Crystal	Case	Theory	Remark	Potential energy gain after 1.39 fs [eV]	Potential energy gain after 2.85 fs [eV]	Potential energy gain after 4.53 fs [eV]	Potential energy gain after 6.55 fs [eV]	Potential energy gain after 9.23 fs [eV]	Potential energy gain after 12.5 fs [eV]
rearranged form of amorphous HfO2 with F, then modified (added HF: 0.8 per nm²)	recoil ejection of H from the surface, kick along the outward normal to the H atom, which has 1 H-O bond to the surface and lies 2.64 Å below the highest atom, 1.19 nm² cell at 0 K, one trajectory after a recoil of 7.959 eV	r2SCAN molecular dynamics	a learned potential made the glass	0.24	1.76	3.56	4.63	5.10	5.34